DFT results

Within r2SCAN+U, rhombohedral AlB<sub>2</sub>O<sub>6</sub>Sc (R-3) (no spin) is found to have a density of 3.53 g/cm3.
hexagonal LiSe (P6<sub>3</sub>/mmc) was studied in r2SCAN+D4, where its density equals 3.72 g/cm3, its E<sub>compound</sub> − E<sub>competing</sub> phases equals 81 meV per atom and its electronic density of states at the Fermi level N(E<sub>F</sub>) equals 0.32 per eV per atom.
Within r2SCAN+rVV10, tetragonal S<sub>4</sub>Tm<sub>3</sub> (I4/mmm) is found to have a density of 6.83 g/cm3 and an electronic density of states at the Fermi level N(E<sub>F</sub>) of 0.211 per eV per atom.
Within r2SCAN, cubic AlRhRuTi (F-43m) is found to have a density of 8.37 g/cm3, an E<sub>compound</sub> − E<sub>competing</sub> phases of -50 meV per atom and an E<sub>coh</sub> per atom of 6.06 eV per atom.